At the DFT (r2SCAN) level, C1 Co6 Mg2 in Fm-3m shows an average partial charge on magnesium by Bader partitioning of 1.58 e, an average partial charge on cobalt by Bader partitioning of -0.32 e and an average partial charge on carbon by Bader partitioning of -1.25 e.
At the DFT (r2SCAN) level, TaNb2Au in P4mm shows an average partial charge on tantalum by Bader partitioning of 0.58 e, an average partial charge on niobium by Bader partitioning of 0.40 e and an average partial charge on gold by Bader partitioning of -1.37 e.
At the r2SCAN+rVV10 level, Bi2 In3 Sr2 in C2/m shows an average partial charge on strontium by Bader partitioning of 1.37 e, an average partial charge on indium by Bader partitioning of -0.25 e and an average partial charge on bismuth by Bader partitioning of -0.99 e.
At the r2SCAN+rVV10 level, Cl1 In1 S1 in P21/c shows an average partial charge on indium by Bader partitioning of 1.50 e, an average partial charge on sulfur by Bader partitioning of -0.84 e and an average partial charge on chlorine by Bader partitioning of -0.65 e.
At the DFT (r2SCAN) level, BaYCuS3 in Cmcm shows an average partial charge on barium by Bader partitioning of 1.49 e, an average partial charge on yttrium by Bader partitioning of 2.01 e, an average partial charge on copper by Bader partitioning of 0.40 e and an average partial charge on sulfur by Bader partitioning of -1.30 e.
At the DFT (r2SCAN) level, K3La2YO6 in C2/m shows an average partial charge on potassium by Bader partitioning of 0.81 e, an average partial charge on lanthanum by Bader partitioning of 2.04 e, an average partial charge on yttrium by Bader partitioning of 2.17 e and an average partial charge on oxygen by Bader partitioning of -1.44 e.
At the r2SCAN+rVV10 level, Cs1 Pr1 Si1 Te4 in P21/m shows an average partial charge on cesium by Bader partitioning of 0.80 e, an average partial charge on praseodymium by Bader partitioning of 1.78 e, an average partial charge on silicon by Bader partitioning of 0.95 e and an average partial charge on tellurium by Bader partitioning of -0.88 e.
According to DFT (r2SCAN), P6 Sc5 Ti1 in C2/m has an average partial charge on scandium by Bader partitioning of 1.69 e, an average partial charge on titanium by Bader partitioning of 1.64 e and an average partial charge on phosphorus by Bader partitioning of -1.68 e.
According to DFT (r2SCAN), Al3 Ir1 Ni1 Pd1 Zr3 in P-6 has an average partial charge on zirconium by Bader partitioning of 1.61 e, an average partial charge on nickel by Bader partitioning of -2.97 e, an average partial charge on iridium by Bader partitioning of -3.02 e, an average partial charge on palladium by Bader partitioning of -2.20 e and an average partial charge on aluminum by Bader partitioning of 1.12 e.
According to r2SCAN+rVV10, Y6Sb2AsTe3 in C2/m has an average partial charge on yttrium by Bader partitioning of 1.71 e, an average partial charge on antimony by Bader partitioning of -1.87 e, an average partial charge on arsenic by Bader partitioning of -2.08 e and an average partial charge on tellurium by Bader partitioning of -1.47 e.
At the DFT (r2SCAN) level, Ca4 Ge3 In1 in Pmm2 shows an average partial charge on calcium by Bader partitioning of 1.36 e, an average partial charge on indium by Bader partitioning of -1.14 e and an average partial charge on germanium by Bader partitioning of -1.43 e.
At the r2SCAN+rVV10 level, Au4 Ge1 Sb3 Sr2 in P-4m2 shows an average partial charge on strontium by Bader partitioning of 1.46 e, an average partial charge on gold by Bader partitioning of -0.78 e, an average partial charge on germanium by Bader partitioning of 0.07 e and an average partial charge on antimony by Bader partitioning of 0.04 e.
According to DFT (r2SCAN), Ir1 Se2 Ti6 in P-62m has an average partial charge on titanium by Bader partitioning of 1.04 e, an average partial charge on iridium by Bader partitioning of -2.77 e and an average partial charge on selenium by Bader partitioning of -1.73 e.
At the r2SCAN+U level, Mn1 O6 Sn1 Sr2 in Fm-3m shows an average partial charge on strontium by Bader partitioning of 1.63 e, an average partial charge on manganese by Bader partitioning of 2.06 e, an average partial charge on tin by Bader partitioning of 2.61 e and an average partial charge on oxygen by Bader partitioning of -1.32 e.
At the DFT (r2SCAN) level, Bi6 O20 Sr1 V4 in P-1 shows an average partial charge on strontium by Bader partitioning of 1.67 e, an average partial charge on bismuth by Bader partitioning of 2.03 e, an average partial charge on vanadium by Bader partitioning of 2.24 e and an average partial charge on oxygen by Bader partitioning of -1.14 e.
According to DFT (r2SCAN), In1 O8 Pa1 V2 in I-4 has an average partial charge on indium by Bader partitioning of 2.06 e, an average partial charge on protactinium by Bader partitioning of 3.04 e, an average partial charge on vanadium by Bader partitioning of 2.15 e and an average partial charge on oxygen by Bader partitioning of -1.18 e.